orthorhombic AgAuSr₂ [Amm2] by r2SCAN → real part ε_1 of the complex permittivity for 633 nm light -5.3, imaginary part of the dielectric constant at a wavelength of 633 nm 9.9
triclinic C₆H₁₈MgN₄O₁₂S₂ [P1̄] by r2SCAN+rVV10 → electron effective mass 7.50 m0
triclinic Cl₈Li₂PbPd [P1̄] by r2SCAN+rVV10 → barycentre of the filled part of the Cl 3p band referenced to the valence band edge E_v -1.91 eV
rhombohedral Mg₄Pd₃Pt [R3̄m] by r2SCAN → N(E_F) including spin-orbit coupling 0.36 per eV per atom
orthorhombic InSY₃ [Cmcm] by r2SCAN+rVV10 → NN Y–S separation 2.67 Å, NN Y–In separation 3.18 Å
orthorhombic Ba₂FeS₃ [Pnma] by r2SCAN+rVV10 → electron effective mass 23.00 m0
Cu6CrO8 [Pm-3] by r2SCAN+U → electron effective mass 1.40 m0
mullite-type Al₈B₄O₁₈ by r2SCAN → splitting of the top two valence bands 0.28 eV
orthorhombic AlS₃Y [Ama2] by r2SCAN+rVV10 (remark: elastically unstable) → elastic constant C44 -6.3 GPa, elastic constant C55 31.4 GPa, elastic constant C66 12.8 GPa
rhombohedral Al₂CaPt₇Sr₂ [R3̄m] by r2SCAN → number of 5d electrons per platinum atom in filled states 9.2, centroid of the occupied Pt 5d PDOS (E_F = 0) -3.35 eV, number of 3p electrons per aluminum atom in filled states 2.3, centroid of the occupied Al 3p PDOS (E_F = 0) -4.31 eV
CaIn2HfO6 [R3] by r2SCAN → E above hull 67 meV atom⁻¹, cohesive energy 5.71 eV/atom, D_calc 6.90 g/cm3, E_form (SOC) -2.683 eV/atom
Tl4BiF7 [C2/m] by r2SCAN+rVV10 → number of 6p electrons per bismuth atom in filled states 1.0, barycentre of the filled part of the Bi 6p band referenced to the valence band edge E_v -4.53 eV, number of 2p electrons per fluorine atom in filled states 5.6, barycentre of the filled part of the F 2p band referenced to the valence band edge E_v -3.14 eV